| Compound | Symmetry | Case | Functional | Cell volume per atom [Å³/atom] |
|---|---|---|---|---|
| CrTaSe4 | Cmmm | - | PET-OMat-S (machine-learned potential) | 22.6 |
| Pt3Ni3GeSi2 | I-4m2 | +1.5% biaxial strain in the (001) plane | PBEsol | 14.3 |